Simulation summary

r2SCAN ΔSCF on r2SCAN+rVV10 geometries predicts that a surface Ga atom (bonded to 3 O, and to S of the adsorbate; level with the adsorbate-free surface's top heavy atom; one of 2 alike) beside reacted H2S (split into SH (on Ga) and H (on O)) on bare β-Ga2O3(010) (coverage 0.73 per nm²) (remark: its lab check passed, but had no case like this; the surface is metastable, as it has a lower form; other products may be lower) has a Ga 2p3/2 relative binding energy (substrate line set to zero) of -0.06 eV, an initial-state contribution to the Ga 2p3/2 core-level shift relative to the substrate peak of 0.11 eV and a Ga 2p3/2 XPS shift due to final-state effects, measured from the substrate's own peak of -0.17 eV.
r2SCAN ΔSCF on r2SCAN+rVV10 geometries predicts that a surface Ga atom (bonded to 3 N, and to O of the adsorbate; 1.6 Å below the adsorbate-free surface's top heavy atom) beside reacted MoO2Cl2 (turned into Cl2FMoO2 (with F from the slab, on F and Ga)) on GaN(10-10), with one F on each top Ga and one H on each top N (adsorbate coverage of 1.01 per nm²) (remark: its lab check passed, but had no case like this; other products may be lower) has a Ga 2p3/2 relative binding energy (substrate line set to zero) of 0.17 eV, an initial-state contribution to the Ga 2p3/2 core-level shift relative to the substrate peak of -0.10 eV and a Ga 2p3/2 XPS shift due to final-state effects, measured from the substrate's own peak of 0.27 eV.
HSE06 ΔSCF on r2SCAN+rVV10 geometries gives a surface Ga atom (bonded to 4 O, and to O of the adsorbate; 1.0 Å below the adsorbate-free surface's top heavy atom) beside the adsorbed product of the step O-Ti(OiPr)3* + H2O → O-Ti(OH)(OiPr)2* + iPrOH (earlier: Ti(OiPr)4 binds at O-H and loses OiPr as iPrOH) on amorphous InGaZnO4 with 6.9 OH per nm² (coverage 0.86 per nm²) (remark: its lab check passed, but had no case like this; one small patch, and a learned potential made the glass; the surface is metastable, as it has a lower form; the product may have lower forms) a Ga 2p3/2 relative binding energy (substrate line set to zero) of 0.34 eV.
r2SCAN ΔSCF on r2SCAN+rVV10 geometries predicts that a surface Ga atom (bonded to 3 As, and to F of the adsorbate; 0.4 Å below the adsorbate-free surface's top heavy atom) beside reacted XeF2 (split into Xe (with no bond to the surface), F (on Ga) and F (on As)) on bare In0.5Ga0.5As(110) (coverage 0.69 per nm²) (remark: its lab check passed, but had no case like this; the alloy is an ordered stand-in; other products may be lower) has a Ga 2p3/2 relative binding energy (substrate line set to zero) of -0.13 eV, an initial-state contribution to the Ga 2p3/2 core-level shift relative to the substrate peak of -0.65 eV and a Ga 2p3/2 XPS shift due to final-state effects, measured from the substrate's own peak of 0.52 eV.